First-principles data

Q: What does DFT-PBEsol give for orthorhombic ordered Ba0.75Ca0.25Se (Cmmm)?
A: The formation energy per atom is -2.0 eV atom⁻¹.

Task: estimate the DFT-r2SCAN result for tetragonal LaRu2GeP (I4mm).
Answer: formation energy per atom -1.0 eV atom⁻¹

Task: estimate the optB86b-vdW result for Mg2Nb2O7 (C2/m) (remark: doubtful: it includes the strain energy of another functional's geometry).
Answer: formation energy per atom -2.9 eV atom⁻¹

Q: What does optB88-vdW give for rhombohedral tin molybdenum sulfide SnMoS4 (R3m)?
A: The formation energy per atom is -0.5 eV atom⁻¹.

Task: estimate the PET-OMAD-S (machine-learned potential) result for BeCd2ZnTe4 (R3m).
Answer: formation energy per atom -0.3 eV atom⁻¹

Q: What does MACE-MPA-0 (machine-learned potential) give for rhombohedral lanthanum scandium oxide LaSc3O6 (R3)?
A: The formation energy per atom is -3.6 eV atom⁻¹.

Q: What does PET-OMAD-S (machine-learned potential) give for Ta3AlB8 (P6/mmm)?
A: The formation energy per atom is -0.6 eV atom⁻¹.

Q: What does DFT-PBEsol give for orthorhombic MnNi5 intermetallic (Cmmm)?
A: The formation energy per atom is -0.1 eV atom⁻¹.

Task: estimate the DFT-r2SCAN result for cubic cesium rubidium gold bromide CsRbAuBr (F-43m).
Answer: formation energy per atom -1.2 eV atom⁻¹

Q: What does DFT-HSE06 give for monoclinic magnesium zinc mercury sulfide MgZnHg2S4 (Cm)?
A: The formation energy per atom is -0.7 eV atom⁻¹.

Q: What does PET-OMat-S (machine-learned potential) give for CsRbCaCl4 (I4mm)?
A: The formation energy per atom is -2.3 eV atom⁻¹.

Q: What does rVV10 give for trigonal LiGaTe2 (lithium gallium ditelluride) (P3m1)?
A: The formation energy per atom is -0.3 eV atom⁻¹.

Task: estimate the DFT (LDA) result for RbLiZnO2 (C2/m) (remark: doubtful: it includes the strain energy of another functional's geometry).
Answer: formation energy per atom -1.8 eV atom⁻¹

Task: estimate the DFT-PBEsol result for trigonal CaScCu2Ga2 intermetallic (P-3m1).
Answer: formation energy per atom -0.5 eV atom⁻¹

Q: What does RPA@r²SCAN give for tetragonal RuCuGa2 intermetallic (P4/mmm)?
A: The formation energy per atom is -0.2 eV atom⁻¹.

Task: estimate the r²SCAN+D3(BJ) result for BeAg2SnTeSe3 (P1).
Answer: formation energy per atom -0.4 eV atom⁻¹

Task: estimate the DFT-PBEsol result for BaMoBiO6 (P312).
Answer: formation energy per atom -1.9 eV atom⁻¹

Q: What does DFT-r2SCAN give for trigonal beryllium cadmium zinc telluride Be2CdZn3Te6 (P3m1)?
A: The formation energy per atom is -0.5 eV atom⁻¹.

Q: What does r²SCAN+D3(BJ) give for rhombohedral lithium tin phosphide LiSnP (R-3m) (remark: doubtful: it includes the strain energy of another functional's geometry)?
A: The formation energy per atom is -0.4 eV atom⁻¹.

Task: estimate the rMS-RPBEl result for chalcopyrite AgAlSe2 (I-42d).
Answer: formation energy per atom -0.6 eV atom⁻¹

Q: What does DFT-HSE06 give for monoclinic barium strontium lead telluride BaSrPb4Te6 (C2/m)?
A: The formation energy per atom is -1.0 eV atom⁻¹.

Q: What does LAK give for KAgAl2S4 (I-42m) (remark: doubtful: it includes the strain energy of another functional's geometry)?
A: The formation energy per atom is -1.1 eV atom⁻¹.

Task: estimate the DFT-HSE06 result for KBaTi2O6 (Fm-3m).
Answer: formation energy per atom -2.7 eV atom⁻¹

Task: estimate the DFT-HSE06 result for TiTa2N (P4/nmm).
Answer: formation energy per atom -0.8 eV atom⁻¹

Q: What does PET-OMat-S (machine-learned potential) give for rhombohedral ordered Ba0.8Sr0.2Te (R-3m)?
A: The formation energy per atom is -1.8 eV atom⁻¹.

Q: What does DFT-PBEsol give for tetragonal KIn3As2Te2 (P-4m2)?
A: The formation energy per atom is -0.4 eV atom⁻¹.

Q: What does DFT-PBEsol give for HfVAl (P4/nmm)?
A: The formation energy per atom is -0.2 eV atom⁻¹.

Task: estimate the PET-MAD-S 1.6 (machine-learned potential) result for hexagonal NaBrF2 (P6_3/mmc).
Answer: formation energy per atom -1.8 eV atom⁻¹

Q: What does rev-vdW-DF2 give for tetragonal Ca3Zn2Ga intermetallic (P4/mmm)?
A: The formation energy per atom is -0.4 eV atom⁻¹.

Task: estimate the DFT-r2SCAN result for tetragonal calcium zinc oxide Ca4ZnO5 (I4).
Answer: formation energy per atom -2.8 eV atom⁻¹

Q: What does DFT (LDA) give for tetragonal CdMnSn intermetallic (P4/nmm) (remark: not the ground state; doubtful: it includes the strain energy of another functional's geometry)?
A: The formation energy per atom is 0.3 eV atom⁻¹.

Task: estimate the MS-B86bl result for Ba2PbF6 (Immm).
Answer: formation energy per atom -3.2 eV atom⁻¹